Cu2ZnSnS4 (Ama2) by DFT-PBEsol -> reflectance at 589 nm 24.99 %, refractive index at 589 nm 2.769, extinction coefficient at 589 nm 0.749, refractive index at 193 nm 2.146, extinction coefficient at 193 nm 2.111 [measured: Cu2ZnSnS4 (I-4): refractive index = 2.812 (at 619.9 nm, 300 K, spectroscopic ellipsometry)]
Ca3MgMo4O16 (C2), sheared by +4.5% between the [001] and [010] axes by HSEsol -> theoretical band gap 4.22 eV
Cr2Rh2C (R-3m) by LAK (remark: doubtful: it includes the strain energy of another functional's geometry) -> formation energy 0.17 eV per atom
Co2NiRuAl4 (Pmm2) by DFT-r2SCAN -> volume 12.0 Å³ per atom
Pt7Pd (Fm-3m), at 6 GPa by GFN1-xTB (tight binding) -> volume 16.6 Å³ per atom
Hg2Mg5S4Se3 (R3m), (11-20) in-plane biaxial strain of +1.5% by PET-MAD-S 1.6+D3(BJ) (machine-learned potential) -> volume 25.1 Å³ per atom
RbNaRhF6 (P312) by SevenNet-0 (machine-learned potential) -> shear modulus (Hill average) 7.92 GPa, Young's modulus (Hill average) 20.96 GPa, elastic constant C11 34.48 GPa, elastic constant C12 19.53 GPa, elastic constant C13 12.13 GPa, elastic constant C33 25.93 GPa
Cs2AuBi (Cmcm), (001) in-plane biaxial strain of -1.5% by PET-OMat-S (machine-learned potential) -> energy relative to the unstrained cell 1.086 meV/atom, mean in-plane stress, positive in tension -0.311 GPa
Mn2V3GaS8 (R-3m) by MACE-MPA-0 (machine-learned potential) (remark: not the ground state) -> shear modulus (Hill average) 27.92 GPa, Young's modulus (Hill average) 74.06 GPa, elastic constant C11 104.8 GPa, elastic constant C12 46.17 GPa, elastic constant C13 51.65 GPa, elastic constant C33 138.3 GPa
KGaPbS4 (I-4) by DFT-r2SCAN -> elastic constant C13 12.38 GPa, elastic constant C33 21.67 GPa, elastic constant C44 8.74 GPa, Poisson's ratio (Hill average) 0.287, longitudinal speed of sound in a polycrystal 2.955 km/s, transverse speed of sound in a polycrystal 1.615 km/s
C7Br5N (Pc) by r2SCAN+rVV10 -> volume 20.1 Å³ per atom
SrMg3SiN4 (Cm) by PET-OMat-S (machine-learned potential) -> formation energy -0.94 eV per atom
AuC6F5 (Cmcm) by r2SCAN+D3(BJ) -> median energy of the optical transitions 5.469 eV
CsFe2P2 (I4/mmm), fixed CsFe2As2 cell by optB88-vdW (remark: doubtful) -> largest spin moment on one atom 0.000 μB
LaZn3Al (I4mm), uniaxial strain ∥ [110]: +0.8% by DFT-PBEsol -> theoretical band gap 0.00 eV
AgBi3O6 (P2/m) by PBEsol+U -> volume 15.1 Å³ per atom
SrPdSb (P6_3/mmc) by DFT-r2SCAN -> density of states within about 0.2 eV of the Fermi level 0.823 states/eV per atom
C7H5N3S6 (P-1) by HSE06+D3 -> volume 14.2 Å³ per atom
ordered Mg0.2Cd0.4Hg0.4Se (I-4m2), (001) in-plane biaxial strain of -0.8% by revM11 (remark: doubtful: the k-mesh, or the interpolation on it, may be too coarse) -> theoretical band gap 6.30 eV
lanthanum monobismuthide (P4/mmm), fixed LaSb cell by PBEsol+D3 (remark: doubtful) -> mean Fermi velocity 4.243 10⁵ m/s
C6H2B2Cl2S4 (P-1), pressure: 2 GPa by rVV10 (remark: doubtful) -> mean electron effective mass 2.84 electron masses
CdMnS2 (Cm), +1% biaxial strain in the (100) plane by DFT-PBEsol -> lattice constant a 6.778 Å, lattice constant b 4.048 Å, lattice constant c 6.978 Å, density 4.262 g/cm³, mean distance to the nearest neighbour 2.398 Å, shortest distance from Cd to its first shell of neighbours 2.505 Å
CsScMnI6 (P312) by B1WC -> largest spin moment on one atom 4.460 μB
HgZn2S2Se (R3m) by DFT-PBEsol -> formation energy -0.52 eV per atom
cubic perovskite CaNbO3 (Pm-3m) by DFT-r2SCAN -> formation energy -2.97 eV per atom
NbMoGa6 (P4/mmm), on the lattice of NbMoAl6 by MACE-MPA-0 (machine-learned potential) -> elastic constant C44 84.98 GPa, Poisson's ratio (Hill average) 0.294, longitudinal speed of sound in a polycrystal 5.671 km/s, transverse speed of sound in a polycrystal 3.064 km/s, elastic Debye temperature 412.8 K
CaAgBi (P6_3mc), pressure: 4 GPa by DFT-r2SCAN -> change in volume -6.779 %
C22H12Se4 (P-1), fixed C22H12S4 cell by HSE06+D3(BJ) -> theoretical smallest direct gap 2.280 eV, hole mass (harmonic mean over directions) 1.782 m_e
BaPbRu2O6 (P3m1) by vdW-DF2 -> theoretical band gap 0.00 eV
Sn4Zn2S3Se3 (C2/m), at 1.5 GPa by DFT-PBEsol -> density of states within about 0.4 eV of the Fermi level 0.172 states/eV per atom
PbZn4Te5 (I-4m2) by MS0 -> mean electron effective mass 0.27 electron masses
Co4RhNi (P-6m2) by DFT-PBEsol -> shear modulus (Hill average) 116.9 GPa, Young's modulus (Hill average) 301.8 GPa, elastic constant C11 414.4 GPa, elastic constant C12 175.7 GPa, elastic constant C13 135.9 GPa, elastic constant C33 444.4 GPa